Calculated properties

We ran HISS on a Ga vacancy near the interface of Al2O3 on GaN(0001) (GaN (0001) Ga-face against Al2O3, interface 1, 3.4 Å into GaN, site bonded to 4 N) (remark: one site in one model; the defect moves or rebonds away from this site; includes a wider rearrangement of the stack; not converged with the cell's size; the same calculation in HSE06 missed its lab check) and found that its E_t − E_v (+4/+3), GaN is 0.79 eV, its E_t − E_v (+3/+2), GaN is 1.52 eV and its E_t − E_v (+2/-3), GaN is 2.24 eV.
When an N vacancy near the interface of a Si3N4 layer on the polar faces of GaN (5.3 Å into amorphous Si3N4 from interface 2 (N face, (000-1), of GaN), site bonded to 3 Si) is calculated with HISS (remark: one site in one model; the glass itself may hold the carrier; the same calculation in HSE06 missed its lab check), the E_t − E_v (0/-1), GaN is 3.08 eV.
We ran hybrid DFT (HSE06) on an N vacancy near the interface of a SiO2 layer on the polar faces of GaN (GaN (0001) Ga-face against SiO2, interface 1, 3.9 Å into GaN, site bonded to 4 Ga) (remark: one site in one model; not converged with the cell's size; this method missed its lab check) and found that its E_t − E_v (+3/+1), GaN is 0.52 eV, its trap depth below the GaN conduction band edge, +3/+1 transition is 2.69 eV, its (+3/+1) charge transition level above the VBM of amorphous SiO2 is 1.54 eV and its depth of the (+3/+1) defect level below the conduction band edge of amorphous SiO2 is 5.93 eV.
When an N vacancy near the interface of pseudomorphic Al0.25Ga0.75N on GaN(0001) (3.5 Å into the Al0.25Ga0.75N from interface 1, the Ga face, (0001), of GaN against Al0.25Ga0.75N, at a site bonded to 1 Al + 3 Ga) is calculated with hybrid DFT (HSE06) (remark: one site in one model; this method missed its lab check), the E_t − E_v (+3/+1), GaN is 0.61 eV, the trap depth below the GaN conduction band edge, +3/+1 transition is 2.60 eV, the E_t − E_v (+3/+1), Al0.25Ga0.75N is 0.79 eV and the trap depth below the Al0.25Ga0.75N conduction band edge, +3/+1 transition is 2.92 eV.